Calculated properties

HSE06 on r²SCAN geometries gives an O atom (neighbours Ga at 1.99 Å (which has 5 O), In at 2.07 Å (5 O), In at 2.07 Å (4 O); 3.12 Å from the defect) at an O vacancy holding one H (charge +1; as H on metal; the missing O was bonded to 2 In, 1 Ga and 1 Zn; nearest metals In at 2.0 Å, Zn at 2.2 Å, In at 2.8 Å, Ga at 3.3 Å and Ga at 3.5 Å) in amorphous InGaZnO4 generated with a cooling rate of 270 K/ps (remark: such values missed their lab check; a learned potential made the glass; includes a lasting rearrangement of the glass) a ¹⁷O C_Q of 5.66 MHz and an EFG tensor asymmetry of 0.44.